Computed values

Al1 Au3 Pd1 (space group C2/m, no. 12), neutral Pd_Au (next to 4 Al, 8 Au and 1 Pd), relative to the pure elements, supercell of 30 atoms by HSE06 (remark: doubtful: it includes the strain energy of another functional's geometry) -> defect formation energy -1.0 eV
N1 V3 Zn2 (space group P4132, no. 213), (001) facet, slab thickness = 9.7 Å by AM05 -> work function 3.4 eV